## Fe3V2O8 (space group C2/m)
r²SCAN+U results
density ρ: 4.65 g/cc
energy above the convex hull of competing phases: 84 meV atom⁻¹
density of states at the Fermi level: 0.07 per eV per atom

## orthorhombic vanadium cobalt boride (VCoB$_3$) (space group Cmcm)
PBE results
density ρ: 5.58 g/cc
energy above the convex hull of competing phases: 338 meV atom⁻¹
cohesion energy: 6.11 eV/atom
density of states at the Fermi level: 0.52 per eV per atom

## tetragonal vanadium hydride (V$_2$H) (space group P4$_2$/m)
r²SCAN results
density ρ: 5.76 g/cc
energy above the convex hull of competing phases: 86 meV atom⁻¹
cohesion energy: 4.00 eV/atom
density of states at the Fermi level: 0.69 per eV per atom

## rhombohedral ordered K$_{0.5}$Li$_{0.5}$FeO$_2$ (space group R3)
r²SCAN results
density ρ: 3.07 g/cc
energy above the convex hull of competing phases: 36 meV atom⁻¹
cohesion energy: 4.72 eV/atom

## tetragonal potassium iron technetium sulfide (K$_2$FeTcS$_4$) (space group P4$_2$22)
r²SCAN+rVV10 results
density ρ: 3.20 g/cc
cohesion energy: 4.11 eV/atom
density of states at the Fermi level: 0.562 per eV per atom

## hexagonal sodium niobium sulfide (NaNbS$_2$) (space group P6$_3$/mmc)
PBE results
density ρ: 4.13 g/cc
cohesion energy: 4.79 eV/atom

## MnTiO$_3$-II
PBE+U results
density ρ: 4.49 g/cc
experiment: density = 4.68 g/cm³ (LiNbO3 structure (MnTiO3-II))

## monoclinic rubidium gold phosphide (RbAu$_3$P$_6$) (space group P2/m)
r²SCAN results
density ρ: 6.05 g/cc
energy above the convex hull of competing phases: -17 meV atom⁻¹
cohesion energy: 3.43 eV/atom

## hexagonal sodium cadmium arsenide (NaCdAs) (space group P6$_3$/mmc)
r²SCAN results
density ρ: 4.80 g/cc
cohesion energy: 2.11 eV/atom

## AmBO3 (space group Pnma)
r²SCAN+rVV10 results
density ρ: 8.75 g/cc
energy above the convex hull of competing phases: 18 meV atom⁻¹
cohesion energy: 6.57 eV/atom

## monoclinic manganese iron fluoride (MnFe$_4$F$_{15}$) (space group C2/c)
r²SCAN+U results
density ρ: 3.66 g/cc
energy above the convex hull of competing phases: 1 meV atom⁻¹

## monoclinic Li$_4$Ag$_2$In intermetallic (space group C2/m)
r²SCAN+rVV10 results
density ρ: 5.01 g/cc
cohesion energy: 2.40 eV/atom
density of states at the Fermi level: 0.352 per eV per atom

## monoclinic sodium copper manganese oxide (NaCuMn$_2$O$_6$) (space group Cm)
r²SCAN+rVV10 results
density ρ: 4.15 g/cc
energy above the convex hull of competing phases: 15 meV atom⁻¹
cohesion energy: 4.66 eV/atom

## tetragonal lanthanum manganese copper germanide (LaMnCuGe$_2$) (space group I-4m2)
r²SCAN results
density ρ: 7.06 g/cc
energy above the convex hull of competing phases: 18 meV atom⁻¹
cohesion energy: 4.37 eV/atom
density of states at the Fermi level: 0.39 per eV per atom

## orthorhombic Sn$_2$OICl (space group Cmme)
r²SCAN+rVV10 results
density ρ: 5.53 g/cc
energy above the convex hull of competing phases: 76 meV atom⁻¹
cohesion energy: 3.55 eV/atom

## orthorhombic lithium copper manganese sulfide (LiCuMnS$_2$) (space group Pccm)
r²SCAN results
density ρ: 3.56 g/cc
energy above the convex hull of competing phases: 49 meV atom⁻¹
cohesion energy: 3.84 eV/atom